Computed values

compound & system & method & remark & result \\
\hline
*HN(CH3)2 → *CH3NHCH2 + *H on CoSi2(111) (Si-terminated) & - & harmonic transition-state theory on optB88-vdW//rev-vdW-DF2 & the same calculation in rev-vdW-DF2 missed its lab check on barriers & log₁₀ of the forward rate constant k_f (s⁻¹) at 200 °C -1.3; log₁₀ of the forward rate constant k_f (s⁻¹) at 300 °C 1.1; log₁₀ of the forward rate constant k_f (s⁻¹) at 400 °C 2.7; log10 of the reverse rate coefficient in s⁻¹ per surface site at 300 °C, for unit coverages of the reacting species 5.1; log10 of the reactive uptake coefficient per gas-surface collision at T = 300 °C -5.7 \\
the gas-phase ion-pair formation e⁻ + GeMe3(NHMe) → GeMe2(NHMe)⁺ + CH3⁻ + e⁻ & - & r²SCAN-D4//ωB97X-D3(BJ) & not checked against measurements & 0 K thermochemical threshold energy 8.99 eV \\
hydroxylated (-111) surface of monoclinic ZrO2, with 4.5 bridging OH groups per nm² & reaction O-H* + MoCl5 → O-MoCl4* + HCl at a full inhibitor layer of acetylacetone (enol) (bound by Hacac + OH* → C5H7O2* + H2O; 3.0 per nm²), at a gas pressure of 10 Pa, in a 1.33 nm² simulation cell & transition-state theory on optB88-vdW//r²SCAN+rVV10 & not checked against measurements; an unconfirmed saddle; the adsorbed precursor is ionized, so this holds only at about one per cell; with estimated vibrations & log10(r_net / s⁻¹) per site at 250 °C, competing reactions neglected -13.6; log10(r_net / s⁻¹) per site at 400 °C, competing reactions neglected -10.7; log10(r_net / s⁻¹) per site at 550 °C, competing reactions neglected -8.8 \\
hydroxylated m-HfO2(-111) with terminal and bridging OH coverages of 2.3 and 2.3 nm⁻² & surface O atom (bonded to 3 Hf, and to Mo of the adsorbate; 1.1 Å below the adsorbate-free surface's top heavy atom) beside intact adsorbed MoF6, adsorbed at an areal density of 0.76/nm² & r²SCAN ΔSCF on r²SCAN+rVV10 geometries & its lab check passed, but had no case like this; partly dissociated, with a bond stretched by over 18% & O 1s XPS peak position on a binding-energy scale zeroed at the adsorbate-free surface's vacuum level and calibrated with one measured line 536.05 eV; O 1s chemical shift referenced to the substrate's own O 1s line 0.84 eV; O 1s CLS in the initial-state approximation, relative to the substrate peak 0.94 eV; final-state relaxation term in BE(O 1s) − BE(substrate O 1s) -0.10 eV \\